At the optB88-vdW on rev-vdW-DF2 geometries level, an ordered monolayer of the phosphonic acid C7H9O3P (R-PO(OH)2 → RPO3H* + ½ H2, R = benzyl) on clean Co(0001) single-crystal surface (1-molecule cell, 3.17 molecules/nm²) (remark: not checked against measurements; noisy by about 0.05 eV) shows a work function of the unfunctionalized surface of 5.23 eV.

At the optB88-vdW on rev-vdW-DF2 geometries level, an ordered monolayer of the alkyne C10H18 (R-C≡CH → RCC* + ½ H2, R = octyl) on bare Rh(111) (4.02 molecules per nm², 1 per cell) (remark: not checked against measurements; noisy by about 0.05 eV) shows a work function of the unfunctionalized surface of 5.45 eV.

According to optB88-vdW on rev-vdW-DF2 geometries, an ordered monolayer of the phosphonic acid C6H2F5O3P (R-PO(OH)2 → RPO3H* + ½ H2, R = pentafluorophenyl) on unfunctionalized RuAl(110) (2-molecule cell, 3.19 molecules/nm²) (remark: not checked against measurements; r2SCAN+rVV10's magnetism here may be an artefact; noisy by about 0.05 eV) has a work function of the unfunctionalized surface of 4.92 eV.

According to optB88-vdW on rev-vdW-DF2 geometries, an ordered monolayer of the carboxylic acid C9H18O2 (R-COOH → RCOO* + ½ H2, R = octyl) on unfunctionalized ZrN(100) (2-molecule cell, 3.82 molecules/nm²) (remark: not checked against measurements; noisy by about 0.05 eV) has a work function of the unfunctionalized surface of 2.70 eV.

At the BEEF-vdW on rev-vdW-DF2 geometries level, an ordered monolayer of the thiol C18H38S (R-SH → RS* + ½ H2, R = octadecyl) on bare Cu(110) (4.46 molecules per nm², 2 per cell) (remark: not checked against measurements) shows a work function of the unfunctionalized surface of 4.65 eV.

At the optB88-vdW on rev-vdW-DF2 geometries level, an ordered monolayer of the carboxylic acid C5H10O2 (R-COOH → RCOO* + ½ H2, R = butyl) on bare CoSi2(111), ending in a Si-Co-Si trilayer (2-molecule cell, 5.47 molecules/nm²) (remark: not checked against measurements; noisy by about 0.05 eV) shows a work function of the unfunctionalized surface of 5.31 eV.

According to r2SCAN+rVV10 on rev-vdW-DF2 geometries, an ordered monolayer of the amine C10H6F17N (R-NH2 → RNH2*, R = 1H,1H,2H,2H-perfluorodecyl) on clean Al(111) single-crystal surface (1-molecule cell, 3.63 molecules/nm²) (remark: not checked against measurements) has a work function of the unfunctionalized surface of 4.17 eV.

According to r2SCAN+rVV10 on rev-vdW-DF2 geometries, an ordered monolayer of the thiol C12H10S (R-SH → RS* + ½ H2, R = biphenyl-4-yl) on clean Ir(111) single-crystal surface (2-molecule cell, 3.93 molecules/nm²) (remark: not checked against measurements) has a work function of the unfunctionalized surface of 5.65 eV.